Calculated properties

PBEsol+SOC predicts that tetragonal La3ZnIn2 in #123 has a density of states within about 0.2 eV of the Fermi level of 0.870 states/eV per atom.